DFT results

* W₂Mo₂S₅Se₃ in P3m1, neutral tungsten monovacancy (next to 6 S), 48-atom cell: r2SCAN+rVV10 (remark: doubtful: the moment doesn't fit the electron count, so bands are partly filled on this k-mesh) calculated energy gap between occupied and unoccupied states 0.000 eV
* CuAl2S4, neutral Al vacancy (4-fold site) in a sheet, 28-atom cell: PBEsol (remark: doubtful) D(E) averaged from about 0.4 eV below to about 0.4 eV above EF 0.557 states/eV per atom